First-principles data

| Formula | Symmetry | Case | experiment | Functional | Remark | Formation energy [eV atom⁻¹] |
|---|---|---|---|---|---|---|
| NbPt₂ | Fd3̄m | - | - | DFT (r2SCAN) | - | -0.32 |
| Ba₂LuO₆Ru | Fm3̄m | P1̄ starting geometry | - | MACE-MPA-0 (machine-learned potential) | not the ground state | -2.63 |
| NaCrF6 | Fm-3m | - | - | MS-PBEl | doubtful: it includes the strain energy of another functional's geometry | -2.27 |
| ZnSiAs2 | Pna21 | - | ZnSiAs2 (I-42d): formation enthalpy = -92.9 kJ/mol | DFT (r2SCAN) | - | -0.27 |
| AgCu₅Ni₂ | I4/mmm | - | - | WC | doubtful: it includes the strain energy of another functional's geometry | 0.08 |
| Ta2ZnBr6 | C2/m | - | - | r²SCAN+D3(BJ) | - | -0.95 |
| Ti2V2CN3 | Cmmm | - | - | DFT (r2SCAN) | - | -1.42 |
| FeMn₄N₂Ti₂V | I4/mmm | - | - | DFT-PBEsol | doubtful | -0.45 |
| CIn₂W₂ | P6₃/mmc | - | - | DFT (r2SCAN) | doubtful: it includes the strain energy of another functional's geometry | 0.15 |
| Ga₂HfPd₉ | P4/mmm | - | - | BEEF-vdW | - | -0.59 |
| CaCu₄In₂Sn | R3̄m | - | - | SOGGA | - | -0.04 |
| InPTeZn | R3m | - | - | RPA@r²SCAN | - | -0.45 |
| BiO₆Sr₂Zr | P2₁/c | - | - | MACE-MPA-0 (machine-learned potential) | - | -2.69 |
| Au₄BaSe₃ | Cmcm | - | - | MACE-MPA-0 (machine-learned potential) | - | -0.43 |
| BiCuTe₂ | I4̄2d | - | BiCuTe2 (phase not stated): formation enthalpy = -61.3 kJ/mol, or -0.159 eV/atom (298 K, EMF) | hybrid DFT (HSE06) | doubtful: it includes the strain energy of another functional's geometry | -0.11 |
| Br₃H₂ISc₂ | P3m1 | - | - | DFT (LDA) | - | -1.84 |
| PtZn₃ | I4/mmm | - | - | BLYP | - | -0.34 |
| Au₄W | I4/m | - | - | r²SCAN+rVV10 | - | 0.44 |
| La₂Pt₄Si₃Ta | P4̄m2 | - | - | optB88-vdW | - | -0.97 |
| Ag2SiS3 | Cc | - | - | DFT (r2SCAN) | - | -0.47 |
| Ce2S2Te | P-3m1 | - | - | DFT-PBEsol | - | -1.77 |
| Bi6Se5 | C2/m | - | - | DFT (r2SCAN) | - | -0.15 |
| CSiTa₃ | Cmcm | - | - | hybrid DFT (HSE06) | doubtful: it includes the strain energy of another functional's geometry | -0.75 |
| La₂LuNi₉ | R3̄m | - | - | SOGGA | doubtful: it includes the strain energy of another functional's geometry | -0.33 |